Calculated properties

1. B6P5N in Cm, point defect Ge_{B} (site 4 of 4), 1-in-24 replacement: r2SCAN meta-GGA lattice parameter a 5.439 Å, length of lattice vector b 9.378 Å, lattice parameter c 5.401 Å, d_avg (doped site to nearest atom) 2.018 Å, ΔV/V (per-atom volumes) 2.442 %
2. PdZnAl4 in R-3m: DFT (PBEsol) lattice parameter a 4.159 Å, lattice parameter c 20.56 Å
3. YInN2 in P4/nmm, point defect Si_{In}, 1-in-8 replacement: DFT (PBE) lattice parameter a 3.452 Å, lattice parameter c 9.390 Å, mean distance between the dopant and its 6 nearest neighbours 2.212 Å, ΔV/V (per-atom volumes) 0.193 %
4. β-Si3N4 in P6_3/m, point defect Sb_{Si}, 1-in-18 replacement: DFT (PBEsol) lattice parameter a 7.670 Å, lattice parameter c 2.957 Å, mean distance between the dopant and its 4 nearest neighbours 2.035 Å, ΔV/V (per-atom volumes) 2.802 %
5. Bi4SeS5 in Pm: PBE+D3(BJ) lattice parameter a 6.984 Å, length of lattice vector b 4.034 Å, lattice parameter c 9.499 Å, theoretical density 6.878 g/cc, average nearest-neighbor distance 2.786 Å, conventional unit cell angle β 104.1 degrees
6. Zn5S4Te in I-4m2: DFT (PBE) lattice parameter a 3.965 Å, lattice parameter c 27.78 Å, theoretical density 4.433 g/cc, average nearest-neighbor distance 2.400 Å, minimum atomic pair distance r_min 2.376 Å
7. BiSbSTe2 in R3m, point defect Pb_{Bi}, 25% Pb-doped: PBE+D3(BJ) lattice parameter a 4.182 Å, lattice parameter c 29.10 Å, mean distance between the dopant and its 3 nearest neighbours 2.851 Å, ΔV/V (per-atom volumes) -0.482 %
8. RhPd2 in P-3m1: DFT (PBE) lattice parameter a 2.765 Å, lattice parameter c 6.744 Å, theoretical density 11.74 g/cc, average nearest-neighbor distance 2.739 Å, minimum atomic pair distance r_min 2.739 Å